{"compound": "tetragonal (P42/nmc) HfO2 with Y on 6.25% of the cation sites and F on 3.12% of the anion sites", "system": "stress-free, one quasi-random Hf30Y2O62F2 cell", "method": "r2SCAN+rVV10", "remark": "this method missed its lab check; the tetragonal cell is distorted, and is tetragonal only on average; the cell is held, and may deform if free; the atoms moved further after the cell was relaxed, which leaves some stress", "orientationally averaged static dielectric constant, clamped cell": 37.1, "ε_min^S (static, smallest principal value)": 19.3, "intermediate principal value of the clamped static dielectric tensor": 36.4, "largest principal low-frequency dielectric constant, clamped (fixed strain)": 55.5}